a-SiO2 (4.1 OH/nm²), reaction O-H* + Ru(chd)(CO)3 → O-Ru(CO)3(chd·H)* (Ru(chd)(CO)3 = tricarbonyl(1,3-cyclohexadiene)ruthenium) at a full inhibitor layer of bis(dimethylamino)dimethylsilane (bound by SiMe2(NMe2)2 + H* → SiC4H12N* + C2H7N; 2.1 per nm²), less one molecule per cell,, surface cell area 1.45 nm², p = 10 Pa / transition-state theory on r2SCAN+rVV10 (remark: not checked against measurements; an unconfirmed saddle; one patch of a glass that a learned potential made; the product can fall back, so it assumes a further step that takes 1 s; the reference layer relaxed to a lower form; the slab has a lower form; with estimated vibrations) / base-10 logarithm of the per-site net rate in s⁻¹ at 150 °C, assuming no competing reactions: -14.6 / base-10 logarithm of the per-site net rate in s⁻¹ at 250 °C, assuming no competing reactions: -14.8 / base-10 logarithm of the per-site net rate in s⁻¹ at 350 °C, assuming no competing reactions: -14.9
clean Ru(0001), reaction Mo(cht)(CO)3 → C10H7MoO3* + H* (by C-H scission; Mo(cht)(CO)3 = tricarbonyl(cycloheptatriene)molybdenum), surface cell area 1.01 nm², p = 10 Pa / transition-state theory on rev-vdW-DF2//r2SCAN+rVV10 (remark: this method missed its lab check on sticking probabilities; assumes that the H is carried off; other bonds change too; the adsorbed molecule has a nearly broken bond) / base-10 logarithm of the per-site net rate in s⁻¹ at 150 °C, assuming no competing reactions: 3.6 / base-10 logarithm of the per-site net rate in s⁻¹ at 250 °C, assuming no competing reactions: 4.1 / base-10 logarithm of the per-site net rate in s⁻¹ at 350 °C, assuming no competing reactions: 4.1 / base-10 logarithm of the per-site net rate in s⁻¹ at 450 °C, assuming no competing reactions: 4.1
a-Al2O3 (7.2 OH/nm²), reaction O-H* + Ru(EtCp)2 → O-Ru(EtCp)* + EtCpH (Ru(EtCp)2 = bis(ethylcyclopentadienyl)ruthenium) at a full inhibitor layer of ethanol (bound by EtOH + OH* → C2H5O* + H2O; 5.4 per nm²), less one molecule per cell,, surface cell area 1.11 nm², p = 10 Pa / transition-state theory on rev-vdW-DF2//r2SCAN+rVV10 (remark: not checked against measurements; no saddle was found; one patch of a glass that a learned potential made; the products lie above the transition state; the slab has a lower form; with estimated vibrations) / base-10 logarithm of the per-site net rate in s⁻¹ at 150 °C, assuming no competing reactions: -24.8 / base-10 logarithm of the per-site net rate in s⁻¹ at 250 °C, assuming no competing reactions: -20.5 / base-10 logarithm of the per-site net rate in s⁻¹ at 350 °C, assuming no competing reactions: -17.6
a-Si3N4 slab terminated by NH2 (4.3 nm⁻²) and NH (4.3 nm⁻²), reaction N-H* + Ru(tmm)(CO)3 → N-Ru(CO)3(tmm·H)* (Ru(tmm)(CO)3 = tricarbonyl(trimethylenemethane)ruthenium) at a full inhibitor layer of benzenethiol (bound by PhSH + NH2* → C6H5S* + NH3; 3.4 per nm²), less one molecule per cell,, surface cell area 1.16 nm², p = 10 Pa / transition-state theory on rev-vdW-DF2//r2SCAN+rVV10 (remark: not checked against measurements; its edge-sharing tetrahedra may be unusually reactive; one patch of a glass that a learned potential made; the product can fall back, so it assumes a further step that takes 1 s; the slab has a lower form; with estimated vibrations) / base-10 logarithm of the per-site net rate in s⁻¹ at 150 °C, assuming no competing reactions: -17.5 / base-10 logarithm of the per-site net rate in s⁻¹ at 250 °C, assuming no competing reactions: -16.8 / base-10 logarithm of the per-site net rate in s⁻¹ at 350 °C, assuming no competing reactions: -16.2
clean (100) surface of TiN, reaction APTES → Si(OEt)2(C3H8N)* + OEt* (APTES = (3-aminopropyl)triethoxysilane), surface cell area 1.16 nm², p = 10 Pa / transition-state theory on rev-vdW-DF2//r2SCAN+rVV10 (remark: this method missed its lab check on sticking probabilities; crowded by its periodic images; the product can fall back, so it assumes a further step that takes 1 s; the product is barely a minimum) / base-10 logarithm of the per-site net rate in s⁻¹ at 150 °C, assuming no competing reactions: -6.6 / base-10 logarithm of the per-site net rate in s⁻¹ at 250 °C, assuming no competing reactions: -4.8 / base-10 logarithm of the per-site net rate in s⁻¹ at 350 °C, assuming no competing reactions: -3.7 / base-10 logarithm of the per-site net rate in s⁻¹ at 450 °C, assuming no competing reactions: -4.4
bare W(110), reaction SiMe2(nOct)(NMe2) → C12H28NSi* + H* (by C-H scission; SiMe2(nOct)(NMe2) = (dimethylamino)dimethyl(octyl)silane), 1.48 nm² cell, gas at 10 Pa / transition-state theory on r2SCAN+rVV10 (remark: this method missed its lab check on sticking probabilities; crowded by its periodic images) / base-10 logarithm of the per-site net rate in s⁻¹ at 150 °C, assuming no competing reactions: 4.2 / base-10 logarithm of the per-site net rate in s⁻¹ at 250 °C, assuming no competing reactions: 4.2 / base-10 logarithm of the per-site net rate in s⁻¹ at 350 °C, assuming no competing reactions: 4.2 / base-10 logarithm of the per-site net rate in s⁻¹ at 450 °C, assuming no competing reactions: 4.1
a-HfO2 (6.7 OH/nm²), reaction FC6H4NH2 → FC6H4NH2* (which only swaps a proton with the surface), surface cell area 1.19 nm², p = 10 Pa / transition-state theory on r2SCAN+rVV10 (remark: this method missed its lab check on sticking probabilities; a lower path may exist; one patch of a glass that a learned potential made; other bonds change too; the product can fall back, so it assumes a further step that takes 1 s; the saddle may be that of another motion; the step only swaps a proton, and leaves the molecule whole) / base-10 logarithm of the per-site net rate in s⁻¹ at 150 °C, assuming no competing reactions: -0.5 / base-10 logarithm of the per-site net rate in s⁻¹ at 250 °C, assuming no competing reactions: -1.6 / base-10 logarithm of the per-site net rate in s⁻¹ at 350 °C, assuming no competing reactions: -3.6 / base-10 logarithm of the per-site net rate in s⁻¹ at 450 °C, assuming no competing reactions: -5.0